C8H4N2O2 (P21/c) / r2SCAN+rVV10 / per-atom electron population of the occupied C(2p) states: 2.5 / VBM-referenced center of mass of the occupied C 2p partial DOS: -5.50 eV / per-atom electron population of the occupied H(1s) states: 0.6 / VBM-referenced center of mass of the occupied H 1s partial DOS: -6.69 eV / per-atom electron population of the occupied O(2p) states: 4.0 / VBM-referenced center of mass of the occupied O 2p partial DOS: -5.82 eV
CdZnGe2P4 (I-4) / r²SCAN / per-atom electron population of the occupied Cd(4d) states: 10 / VBM-referenced center of mass of the occupied Cd 4d partial DOS: -8.39 eV / per-atom electron population of the occupied Zn(3d) states: 10 / VBM-referenced center of mass of the occupied Zn 3d partial DOS: -6.87 eV / per-atom electron population of the occupied Ge(4s) states: 1.3 / VBM-referenced center of mass of the occupied Ge 4s partial DOS: -9.94 eV
C11H16ClN5O2 (Cc) / r2SCAN+rVV10 / per-atom electron population of the occupied N(2p) states: 3.5 / VBM-referenced center of mass of the occupied N 2p partial DOS: -4.16 eV / per-atom electron population of the occupied Cl(3p) states: 5.1 / VBM-referenced center of mass of the occupied Cl 3p partial DOS: -3.35 eV
Ba3In5 (Cmcm) / r²SCAN / per-atom electron population of the occupied Ba(5p) states: 6.0 / DOS-weighted average of E − EF over occupied Ba 5p states: -14.01 eV / per-atom electron population of the occupied In(5s) states: 1.3 / DOS-weighted average of E − EF over occupied In 5s states: -5.27 eV / per-atom electron population of the occupied In(5p) states: 2.5 / DOS-weighted average of E − EF over occupied In 5p states: -1.83 eV
Mg2PtSi2 (P4/mbm) / r²SCAN / per-atom electron population of the occupied Pt(5d) states: 9.1 / DOS-weighted average of E − EF over occupied Pt 5d states: -4.80 eV / per-atom electron population of the occupied Si(3p) states: 3.5 / DOS-weighted average of E − EF over occupied Si 3p states: -4.27 eV
RbCrF5 (Pmc21) / r2SCAN+U / per-atom electron population of the occupied Rb(4p) states: 6.0 / VBM-referenced center of mass of the occupied Rb 4p partial DOS: -7.66 eV / per-atom electron population of the occupied Cr(3d) states: 3.7 / VBM-referenced center of mass of the occupied Cr 3d partial DOS: -3.37 eV / per-atom electron population of the occupied F(2p) states: 5.5 / VBM-referenced center of mass of the occupied F 2p partial DOS: -3.15 eV
CaLaPd5Sn2 (P4/mmm) / r²SCAN / per-atom electron population of the occupied Sn(5s) states: 1.4 / DOS-weighted average of E − EF over occupied Sn 5s states: -8.11 eV / per-atom electron population of the occupied Sn(5p) states: 3.1 / DOS-weighted average of E − EF over occupied Sn 5p states: -3.05 eV
NiSnGe (Pnma) / r²SCAN / per-atom electron population of the occupied Ni(3d) states: 8.9 / DOS-weighted average of E − EF over occupied Ni 3d states: -2.40 eV / per-atom electron population of the occupied Sn(5s) states: 1.4 / DOS-weighted average of E − EF over occupied Sn 5s states: -7.87 eV / per-atom electron population of the occupied Sn(5p) states: 2.6 / DOS-weighted average of E − EF over occupied Sn 5p states: -4.19 eV
Ba2ScSnO6 (Fm-3m) / r²SCAN / per-atom electron population of the occupied Ba(5p) states: 5.9 / DOS-weighted average of E − EF over occupied Ba 5p states: -10.27 eV / per-atom electron population of the occupied Sc(3d) states: 1.3 / DOS-weighted average of E − EF over occupied Sc 3d states: -2.17 eV / per-atom electron population of the occupied Sn(5s) states: 0.6 / DOS-weighted average of E − EF over occupied Sn 5s states: -5.86 eV
VW2MnB4 (Pmm2) / r²SCAN / per-atom electron population of the occupied B(2p) states: 2.6 / DOS-weighted average of E − EF over occupied B 2p states: -5.49 eV
Ba8Al10O5(BO3)12 (P-1) / r²SCAN / per-atom electron population of the occupied Ba(5p) states: 5.9 / VBM-referenced center of mass of the occupied Ba 5p partial DOS: -10.29 eV / per-atom electron population of the occupied Al(3p) states: 0.7 / VBM-referenced center of mass of the occupied Al 3p partial DOS: -3.98 eV / per-atom electron population of the occupied B(2p) states: 1.1 / VBM-referenced center of mass of the occupied B 2p partial DOS: -4.45 eV
Bi2CuSnSe5 (Cmc21) / r2SCAN+rVV10 / per-atom electron population of the occupied Bi(6s) states: 1.9 / DOS-weighted average of E − EF over occupied Bi 6s states: -11.15 eV / per-atom electron population of the occupied Bi(6p) states: 2.4 / per-atom electron population of the occupied Cu(3d) states: 9.7 / DOS-weighted average of E − EF over occupied Cu 3d states: -2.25 eV / per-atom electron population of the occupied Sn(5s) states: 1.6
Y8SiSe4S3 (R-3m) / r²SCAN / per-atom electron population of the occupied Y(4d) states: 2.1 / per-atom electron population of the occupied Si(3p) states: 3.2 / DOS-weighted average of E − EF over occupied Si 3p states: -2.32 eV / per-atom electron population of the occupied Se(4p) states: 4.7 / DOS-weighted average of E − EF over occupied Se 4p states: -4.89 eV / per-atom electron population of the occupied S(3p) states: 4.6
α-Pb3O2(SO4) / r2SCAN+rVV10 / per-atom electron population of the occupied Pb(6s) states: 1.8 / VBM-referenced center of mass of the occupied Pb 6s partial DOS: -5.60 eV / per-atom electron population of the occupied Pb(6p) states: 1.0 / VBM-referenced center of mass of the occupied Pb 6p partial DOS: -2.89 eV / per-atom electron population of the occupied S(3p) states: 1.2 / VBM-referenced center of mass of the occupied S 3p partial DOS: -7.04 eV
Pu3PtIn3Ge2 (P-62m) / r²SCAN / per-atom electron population of the occupied Pu(6d) states: 2.3 / DOS-weighted average of E − EF over occupied Pu 6d states: -3.16 eV / per-atom electron population of the occupied Pu(5f) states: 5.4 / DOS-weighted average of E − EF over occupied Pu 5f states: -1.02 eV / per-atom electron population of the occupied Pt(5d) states: 8.9 / DOS-weighted average of E − EF over occupied Pt 5d states: -3.77 eV
PaHfMoO6 (P-31c) / r2SCAN+U / per-atom electron population of the occupied Pa(6d) states: 1.6 / VBM-referenced center of mass of the occupied Pa 6d partial DOS: -4.18 eV / per-atom electron population of the occupied Pa(5f) states: 1.5 / VBM-referenced center of mass of the occupied Pa 5f partial DOS: -2.60 eV / per-atom electron population of the occupied Hf(5d) states: 1.7 / VBM-referenced center of mass of the occupied Hf 5d partial DOS: -3.90 eV
Y2IrCu3Ga4 (P-4m2) / r²SCAN / per-atom electron population of the occupied Y(4d) states: 2.0 / DOS-weighted average of E − EF over occupied Y 4d states: -2.52 eV / per-atom electron population of the occupied Ir(5d) states: 8.1 / DOS-weighted average of E − EF over occupied Ir 5d states: -2.82 eV / per-atom electron population of the occupied Cu(3d) states: 9.7 / DOS-weighted average of E − EF over occupied Cu 3d states: -3.56 eV
Rb2SrMgI6 (R-3) / r2SCAN+rVV10 / per-atom electron population of the occupied Rb(4p) states: 6.0 / VBM-referenced center of mass of the occupied Rb 4p partial DOS: -9.83 eV / per-atom electron population of the occupied I(5p) states: 5.7 / VBM-referenced center of mass of the occupied I 5p partial DOS: -1.05 eV
BiHfIrO6 (P-31c) / r²SCAN / per-atom electron population of the occupied Ir(5d) states: 6.4 / DOS-weighted average of E − EF over occupied Ir 5d states: -4.50 eV / per-atom electron population of the occupied O(2p) states: 4.9 / DOS-weighted average of E − EF over occupied O 2p states: -3.99 eV
Li2MgPd2ZnGa2 (P-4m2) / r²SCAN / per-atom electron population of the occupied Pd(4d) states: 9.4 / DOS-weighted average of E − EF over occupied Pd 4d states: -3.57 eV / per-atom electron population of the occupied Zn(3d) states: 10 / DOS-weighted average of E − EF over occupied Zn 3d states: -7.48 eV / per-atom electron population of the occupied Ga(4s) states: 1.4 / DOS-weighted average of E − EF over occupied Ga 4s states: -6.71 eV
Y2AuAl6Si4 (R-3m) / r²SCAN / per-atom electron population of the occupied Si(3p) states: 3.2 / DOS-weighted average of E − EF over occupied Si 3p states: -3.48 eV
TiRh2Cu (P4/mmm) / r²SCAN / per-atom electron population of the occupied Ti(3d) states: 2.8 / DOS-weighted average of E − EF over occupied Ti 3d states: -2.54 eV / per-atom electron population of the occupied Rh(4d) states: 8.4 / DOS-weighted average of E − EF over occupied Rh 4d states: -2.61 eV / per-atom electron population of the occupied Cu(3d) states: 9.7 / DOS-weighted average of E − EF over occupied Cu 3d states: -2.81 eV
TiTa2Ge2 (P4/mbm) / r²SCAN / per-atom electron population of the occupied Ti(3d) states: 2.9 / DOS-weighted average of E − EF over occupied Ti 3d states: -1.92 eV / per-atom electron population of the occupied Ta(5d) states: 4.2 / DOS-weighted average of E − EF over occupied Ta 5d states: -2.83 eV / per-atom electron population of the occupied Ge(4s) states: 1.2 / DOS-weighted average of E − EF over occupied Ge 4s states: -10.26 eV
Ca2AuGa2 (C2/m) / r²SCAN / per-atom electron population of the occupied Au(5d) states: 9.6 / DOS-weighted average of E − EF over occupied Au 5d states: -4.93 eV / per-atom electron population of the occupied Ga(4s) states: 1.5 / DOS-weighted average of E − EF over occupied Ga 4s states: -6.12 eV / per-atom electron population of the occupied Ga(4p) states: 2.8 / DOS-weighted average of E − EF over occupied Ga 4p states: -2.03 eV
Sc2IrPtAl4 (Amm2) / r²SCAN / per-atom electron population of the occupied Al(3p) states: 2.3 / DOS-weighted average of E − EF over occupied Al 3p states: -3.29 eV
RuRhPdPt (P4mm) / r²SCAN / per-atom electron population of the occupied Pt(5d) states: 8.9 / DOS-weighted average of E − EF over occupied Pt 5d states: -3.77 eV
Ca2Ir3O9 (Im-3) / r²SCAN / per-atom electron population of the occupied Ir(5d) states: 6.5 / DOS-weighted average of E − EF over occupied Ir 5d states: -4.08 eV / per-atom electron population of the occupied O(2p) states: 4.9 / DOS-weighted average of E − EF over occupied O 2p states: -4.44 eV
Li4AuI5 (R3m) / r2SCAN+rVV10 / per-atom electron population of the occupied Au(5d) states: 9.8 / VBM-referenced center of mass of the occupied Au 5d partial DOS: -2.97 eV / per-atom electron population of the occupied I(5p) states: 5.6 / VBM-referenced center of mass of the occupied I 5p partial DOS: -2.82 eV
IrAsS (Pca21) / r²SCAN / per-atom electron population of the occupied S(3p) states: 4.4 / VBM-referenced center of mass of the occupied S 3p partial DOS: -4.18 eV
HfTi2P (Cmcm) / r²SCAN / per-atom electron population of the occupied Hf(5d) states: 3.2 / DOS-weighted average of E − EF over occupied Hf 5d states: -1.74 eV / per-atom electron population of the occupied Ti(3d) states: 2.9 / DOS-weighted average of E − EF over occupied Ti 3d states: -1.43 eV / per-atom electron population of the occupied P(3p) states: 3.8 / DOS-weighted average of E − EF over occupied P 3p states: -4.33 eV
MgMnGe2O6 (P21/c) / r2SCAN+U / per-atom electron population of the occupied O(2p) states: 5.1 / VBM-referenced center of mass of the occupied O 2p partial DOS: -4.15 eV
CdInF5 (C2/c) / r²SCAN / per-atom electron population of the occupied Cd(4d) states: 9.9 / VBM-referenced center of mass of the occupied Cd 4d partial DOS: -4.58 eV / per-atom electron population of the occupied In(5s) states: 0.4 / VBM-referenced center of mass of the occupied In 5s partial DOS: -4.58 eV / per-atom electron population of the occupied In(5p) states: 0.5 / VBM-referenced center of mass of the occupied In 5p partial DOS: -2.65 eV